{"compound": "first-order saddle point on the gas-phase ligand-exchange pathway from Al(CH3)2Cl + SiH(CH3)3 to AlH(CH3)Cl + Si(CH3)4", "system": "singlet-state reaction", "method": "ωB97X-D3(BJ)", "Si-C distance (forming bond) [Å]": 2.43, "Si-C Mayer bond order (forming bond)": 0.39}
{"compound": "ligand-exchange reaction SiH2(CH3)[N(CH3)2] + BH3 → SiH3N(CH3)2 + BH2CH3 in the gas phase", "method": "ωB97X-D3(BJ)", "Si-C distance (reacting bond in the first reactant) [Å]": 1.87, "Si-C Mayer bond order (reacting bond in the first reactant)": 1.10, "Hirshfeld charge on the Si in the first reactant [e]": 0.36, "B-H distance (reacting bond in the second reactant) [Å]": 1.20, "B-H Mayer bond order (reacting bond in the second reactant)": 0.98, "Hirshfeld charge on the B in the second reactant [e]": 0.18}